Calculated properties

r2SCAN run on Mn2Ir5ZnB2 (P4/mbm) finished: formation energy = -0.4 eV per atom
r2SCAN+rVV10 run on C₁₆H₁₄CuI₂N₂O₅ (P1̄, triclinic) finished: magnetic moment = 0.0 μB per atom